compound  symmetry  method  low-frequency dielectric constant
Cd₂P₂Se₆  R3̄  r2SCAN+D4  12